Simulation summary

Calculations on PbSi4C4Sn (space group P3m1) (+0.8% biaxial strain in the (0001) plane) with rSCAN yield a DOS within ~0.2 eV of E$_{F}$ of 0.160 states/eV per atom. Calculations on hexagonal AsNbS$_{4}$ (space group P-6m2) with PBE+D3(BJ) yield a density of 4.300 g/cm^3, an average nearest-neighbor distance ⟨d$_{NN}$⟩ of 2.491 Å, a unit cell dimension a of 3.303 Å, a c of 12.10 Å and an As-site bond length averaged over the 6 nearest neighbours of 2.516 Å. Calculations on an isolated sheet of MgSnO$_{2}$ (+3% uniaxial strain along the shortest lattice vector) with r2SCAN meta-GGA (remark: doubtful) yield an electron affinity of 0.92 eV. Calculations on orthorhombic NiCo$_{4}$Rh$_{2}$ (space group Imm2) with DFT (PBE) yield a calculated energy gap of 0.00 eV. With r²SCAN+D3(BJ), we obtain for Ga2AlN3 (space group P3m1) (P3m1 order with 33% unlike pairs) (remark: doubtful: it includes the strain energy of another functional's geometry) an E$_{rel}$ (reference: P3m1 ordering, 17% unlike pairs) of 0.536 meV per atom. With PBE+D3(BJ), we obtain for tetragonal ZnSn$_{3}$O$_{4}$ (space group P4mm) a unit cell dimension a of 5.432 Å, a c of 4.660 Å, a density of 5.864 g/cm^3 and an average nearest-neighbor distance ⟨d$_{NN}$⟩ of 2.101 Å. Calculations on tetragonal TiPbCu$_{2}$O$_{4}$ (space group I-4m2) (at 5 GPa) with DFT (PBEsol) yield an average volume per atom of 12.2 A^3/atom. With PET-MAD-S 1.6 (machine-learned potential), we obtain for cubic AlPdCuAg (space group F-43m) an average volume per atom of 14.3 A^3/atom.